Calculated properties

YBiO3 (space group R3c, no. 161), substitutional Sn impurity at the Bi site (Sn_{Bi}), in the growth that favours it most
functional: r2SCAN with HSE06 band edges
E_form (EF at midgap): 1.28 eV